Computed values

At the r2SCAN+rVV10 level, the (0001) surface of CsLa2SbTe2 [P-3m1] shows an ionization energy of 1.64 eV.
According to DFT (r2SCAN), CuHg2InS4 [Pmn21] has a magnetic moment per atom of 0.00 Bohr magnetons per atom.
At the DFT (r2SCAN) level, P₃S₆Tm₇ [P-31m] (remark: 4f moments left out) shows a magnetic moment per atom of 0.00 Bohr magnetons per atom.
At the DFT (r2SCAN) level, Ca₂MoO₁₂Tc₂ [C2/c] shows an atomic volume of 14.2 Å³ per atom.
According to DFT (r2SCAN), Co₁₀ThY [Cmmm] (non-spin-polarized) has a theoretical E_g of 0.00 eV.
At the DFT (r2SCAN) level, Sc7ZrAs8 [Fm-3m] shows an atomic volume of 20.4 Å³ per atom.
At the DFT (r2SCAN) level, Te₁₁Zr₁₀ [P3m1] (non-spin-polarized) shows an atomic volume of 25.2 Å³ per atom.
According to DFT (r2SCAN), anti-Ruddlesden-Popper Ba₄OSb₂ [I4/mmm] has an E_form of -1.79 eV/atom.
At the r2SCAN+U ΔSCF, scaled to measurement level, Ca3SiO5 [P4/ncc] shows an E_abs(Ce³⁺, lowest 4f→5d) of 3.09 eV and a photon energy of Ce(III) 5d-4f luminescence of 2.70 eV.
At the DFT (r2SCAN) level, a neutral copper vacancy in AgCu₂Te₄V [P-42m] (in the copper-rich limit) shows an energy of formation of 0.81 eV.
According to r2SCAN+rVV10, BrCu₂FGa₂La₄Si₂ [R3m] has an area-weighted mean surface energy from the Wulff construction of 0.66 J m⁻², a fractional area of the dominant set of symmetry-equivalent faces on the Wulff polyhedron of 62 %, a flatness of the Wulff construction of 3.34, a crystal elongation from the Wulff construction of 1, a sphericity of the Wulff shape of 0.72 and a ΔE_f (5 nm particle) of -1.150 eV/atom.
At the r2SCAN+U level, FeO₆TaTi [Ima2] shows a highest magnetic moment on any atom of 3.87 μ_B, a spontaneous magnetization of 0.00 T and a lowest energy among non-FM spin configurations, referenced to FM of -120.5 meV per magnetic atom.